First-principles data

MoNb2Hf (P4/mmm) by PET-OMAD-S (machine-learned potential) -> shear modulus (Hill average) 43.14 GPa, Young's modulus (Hill average) 117.5 GPa, elastic constant C11 241.4 GPa, elastic constant C12 107.3 GPa, elastic constant C13 95.51 GPa, elastic constant C33 204.0 GPa
CaMg2Zn3 (P4/mmm) by MACE-MPA-0 (machine-learned potential) -> shear modulus (Hill average) 19.18 GPa, Young's modulus (Hill average) 49.56 GPa, elastic constant C11 45.43 GPa, elastic constant C12 34.29 GPa, elastic constant C13 33.16 GPa, elastic constant C33 72.25 GPa
HgAg2GeTe4 (I-42m) by PET-OMat-S+D3(BJ) (machine-learned potential) -> shear modulus (Hill average) 11.74 GPa, Young's modulus (Hill average) 32.33 GPa, elastic constant C11 53.32 GPa, elastic constant C12 39.97 GPa, elastic constant C13 39.28 GPa, elastic constant C33 51.39 GPa
Cd3PCl3 (Pm) by PET-OMat-S (machine-learned potential) -> shear modulus (Hill average) 7.16 GPa, Young's modulus (Hill average) 18.97 GPa, Poisson's ratio (Hill average) 0.325, longitudinal speed of sound in a polycrystal 2.817 km/s, transverse speed of sound in a polycrystal 1.434 km/s, elastic Debye temperature 150.2 K
AsSAt (P21/m) by LDA -> shear modulus (Hill average) 7.60 GPa, Young's modulus (Hill average) 20.49 GPa, Poisson's ratio (Hill average) 0.348, longitudinal speed of sound in a polycrystal 2.320 km/s, transverse speed of sound in a polycrystal 1.119 km/s
Ca4AlGa3O10 (Fmm2) by SevenNet-l3i5 (machine-learned potential) -> shear modulus (Hill average) 55.74 GPa, Young's modulus (Hill average) 144.3 GPa, highest zone-centre vibration of the computed cell 755.8 cm⁻¹, energy of mixing from Ca2Al2O5 and Ca2Ga2O5 in the Fmmm structure 6.250 meV/atom, Poisson's ratio (Hill average) 0.294, longitudinal speed of sound in a polycrystal 6.829 km/s
GaTa2Si (R3m) by PET-OMAD-S (machine-learned potential) (remark: doubtful: it relaxed to a cell whose proportions differ from the given one's by over 8%) -> shear modulus (Hill average) 76.81 GPa, Young's modulus (Hill average) 197.7 GPa, elastic constant C11 229.6 GPa, elastic constant C12 92.06 GPa, elastic constant C13 135.7 GPa, elastic constant C33 210.1 GPa
SnInCaH (P3m1) by LDA -> shear modulus (Hill average) 27.38 GPa, Young's modulus (Hill average) 68.61 GPa, elastic constant C11 102.5 GPa, elastic constant C12 41.45 GPa, elastic constant C13 23.10 GPa, elastic constant C33 58.95 GPa
Bi2AuHgAs2 (Pm) by GGA-PBEsol -> shear modulus (Hill average) 19.84 GPa, Young's modulus (Hill average) 54.00 GPa, Poisson's ratio (Hill average) 0.361, longitudinal speed of sound in a polycrystal 2.874 km/s, transverse speed of sound in a polycrystal 1.340 km/s, elastic Debye temperature 155.3 K
Tl2SBr5Cl (I4mm) by LC-ωPBE -> shear modulus (Hill average) 8.37 GPa, Young's modulus (Hill average) 21.06 GPa, highest zone-centre vibration of the computed cell 304.8 cm⁻¹, Poisson's ratio (Hill average) 0.259, longitudinal speed of sound in a polycrystal 2.177 km/s, transverse speed of sound in a polycrystal 1.243 km/s
Zn3SeTe2 (I-4m2) by Stillinger-Weber (force field) -> shear modulus (Hill average) 27.22 GPa, Young's modulus (Hill average) 71.87 GPa, elastic constant C11 108.9 GPa, elastic constant C12 42.86 GPa, elastic constant C13 51.52 GPa, elastic constant C33 90.74 GPa
PtMoO4 (I41md) by MACE-MPA-0 (machine-learned potential) -> shear modulus (Hill average) 70.06 GPa, Young's modulus (Hill average) 188.7 GPa, elastic constant C11 353.6 GPa, elastic constant C12 65.99 GPa, elastic constant C13 158.1 GPa, elastic constant C33 414.5 GPa
ordered LiBa0.5Ca0.5Sb (P-3m1) by PET-OMat-S (machine-learned potential) -> shear modulus (Hill average) 25.79 GPa, Young's modulus (Hill average) 61.29 GPa, elastic constant C11 71.98 GPa, elastic constant C12 14.39 GPa, elastic constant C13 16.20 GPa, elastic constant C33 58.41 GPa
TaMg4PN6 (Cm) by PET-OMAD-S (machine-learned potential) -> shear modulus (Hill average) 64.66 GPa, Young's modulus (Hill average) 167.7 GPa, Poisson's ratio (Hill average) 0.296, longitudinal speed of sound in a polycrystal 7.044 km/s, transverse speed of sound in a polycrystal 3.788 km/s, elastic Debye temperature 548.9 K
Sn5Ge4Si3 (Cm) by PET-OMat-S (machine-learned potential) -> shear modulus (Hill average) 29.11 GPa, Young's modulus (Hill average) 72.87 GPa, Poisson's ratio (Hill average) 0.252, Vickers hardness (empirical estimate) 4.395 GPa, longitudinal speed of sound in a polycrystal 4.274 km/s, transverse speed of sound in a polycrystal 2.462 km/s
Mg2ZnN2 (C2/m) by SevenNet-l3i5 (machine-learned potential) -> shear modulus (Hill average) 36.33 GPa, Young's modulus (Hill average) 95.74 GPa, Poisson's ratio (Hill average) 0.318, longitudinal speed of sound in a polycrystal 6.321 km/s, transverse speed of sound in a polycrystal 3.267 km/s, elastic Debye temperature 453.3 K
Na2Al2P2S (C2/m) by PET-OMat-S (machine-learned potential) -> shear modulus (Hill average) 19.47 GPa, Young's modulus (Hill average) 49.12 GPa, Poisson's ratio (Hill average) 0.262, longitudinal speed of sound in a polycrystal 5.356 km/s, transverse speed of sound in a polycrystal 3.043 km/s, elastic Debye temperature 360.1 K
ZrPd6In (P4/mmm) by PET-OMat-S (machine-learned potential) -> shear modulus (Hill average) 62.03 GPa, Young's modulus (Hill average) 163.6 GPa, elastic constant C11 211.5 GPa, elastic constant C12 117.2 GPa, elastic constant C13 125.1 GPa, elastic constant C33 197.2 GPa
ZnMgPoTe (Cc) by PET-MAD-S 1.6 (machine-learned potential) -> shear modulus (Hill average) 16.06 GPa, Young's modulus (Hill average) 42.28 GPa, Poisson's ratio (Hill average) 0.317, longitudinal speed of sound in a polycrystal 3.318 km/s, transverse speed of sound in a polycrystal 1.718 km/s, elastic Debye temperature 179.4 K
Sn3Se4 (Pbam) by PET-MAD-S 1.6 (machine-learned potential) (remark: doubtful: it relaxed to a cell whose proportions differ from the given one's by over 8%) -> shear modulus (Hill average) 14.81 GPa, Young's modulus (Hill average) 36.29 GPa, Poisson's ratio (Hill average) 0.225, longitudinal speed of sound in a polycrystal 2.816 km/s, transverse speed of sound in a polycrystal 1.677 km/s, elastic Debye temperature 177.3 K
ZrSi5N8 (R-3m) by PET-MAD-S 1.6+D3(BJ) (machine-learned potential) -> shear modulus (Hill average) 201.1 GPa, Young's modulus (Hill average) 481.4 GPa, elastic constant C11 556.1 GPa, elastic constant C12 132.8 GPa, elastic constant C13 111.1 GPa, elastic constant C33 558.9 GPa
Si3GeSn2 (I-4m2) by GGA-PBEsol -> shear modulus (Hill average) 42.69 GPa, Young's modulus (Hill average) 105.6 GPa, elastic constant C11 129.9 GPa, elastic constant C12 24.00 GPa, elastic constant C13 46.54 GPa
Ti4AuSiC2 (P-6m2) by GGA-PBEsol -> shear modulus (Hill average) 95.13 GPa, Young's modulus (Hill average) 241.9 GPa, elastic constant C11 301.6 GPa, elastic constant C12 117.6 GPa, elastic constant C13 102.6 GPa, elastic constant C33 341.6 GPa
ordered Ga0.2Al0.8Sb (I-4) by PET-MAD-S 1.6 (machine-learned potential) -> shear modulus (Hill average) 26.36 GPa, Young's modulus (Hill average) 67.36 GPa, elastic constant C11 79.96 GPa, elastic constant C12 32.52 GPa, elastic constant C13 39.11 GPa, elastic constant C33 73.39 GPa
NbTa2Si2 (P4/mbm) by PET-OMAD-S (machine-learned potential) -> shear modulus (Hill average) 107.9 GPa, Young's modulus (Hill average) 272.9 GPa, elastic constant C11 338.0 GPa, elastic constant C12 124.7 GPa, elastic constant C13 132.4 GPa, elastic constant C33 285.1 GPa
AuGeAs (R3m) by PET-OMat-S (machine-learned potential) -> shear modulus (Hill average) 27.13 GPa, Young's modulus (Hill average) 68.94 GPa, elastic constant C11 73.31 GPa, elastic constant C12 12.82 GPa, elastic constant C13 27.47 GPa, elastic constant C33 240.8 GPa
AlNbO4 (F-43m) by GGA-PBEsol -> shear modulus (Hill average) 20.56 GPa, Young's modulus (Hill average) 57.53 GPa, elastic constant C11 112.8 GPa, elastic constant C12 86.45 GPa, elastic constant C44 27.71 GPa
SnBaSc2O6 (R3) by MACE-MPA-0 (machine-learned potential) -> shear modulus (Hill average) 57.83 GPa, Young's modulus (Hill average) 150.2 GPa, elastic constant C11 236.7 GPa, elastic constant C12 92.24 GPa, elastic constant C13 72.36 GPa, elastic constant C33 185.9 GPa
TiZr2O (C2/c) by SevenNet-l3i5 (machine-learned potential) -> shear modulus (Hill average) 44.45 GPa, Young's modulus (Hill average) 122.0 GPa, highest zone-centre vibration of the computed cell 367.3 cm⁻¹, energy of mixing from Zr3O and Ti3O in the R-3c structure 4.265 meV/atom, Poisson's ratio (Hill average) 0.372, longitudinal speed of sound in a polycrystal 6.014 km/s
Rb2K2Sr3CaAs4 (Fmm2) by MACE-MPA-0+D3(BJ) (machine-learned potential) -> shear modulus (Hill average) 8.73 GPa, Young's modulus (Hill average) 23.10 GPa, Poisson's ratio (Hill average) 0.323, longitudinal speed of sound in a polycrystal 3.170 km/s, transverse speed of sound in a polycrystal 1.620 km/s, elastic Debye temperature 164.5 K
InSc2N3 (Immm) by r²SCAN -> shear modulus (Hill average) 132.3 GPa, Young's modulus (Hill average) 325.8 GPa, Poisson's ratio (Hill average) 0.231, longitudinal speed of sound in a polycrystal 8.116 km/s, transverse speed of sound in a polycrystal 4.798 km/s
CuAgBa2 (P4/mmm) by PET-MAD-S 1.6 (machine-learned potential) -> shear modulus (Hill average) 12.43 GPa, Young's modulus (Hill average) 32.85 GPa, elastic constant C11 48.16 GPa, elastic constant C12 21.45 GPa, elastic constant C13 22.23 GPa, elastic constant C33 48.05 GPa